bct Sn (#139) / DFT-r2SCAN / elastic constant (C11) 59.5 GPa / elastic constant (C12) 37.9 GPa / elastic constant (C13) 47.2 GPa / elastic constant (C33) 84.2 GPa / elastic constant (C44) 6.1 GPa / elastic constant (C66) 29.6 GPa
Y2CoSi3 (#191) / DFT-r2SCAN / elastic constant (C11) 268 GPa / elastic constant (C12) 73.4 GPa / elastic constant (C13) 49.6 GPa / elastic constant (C33) 158 GPa / elastic constant (C44) 68.1 GPa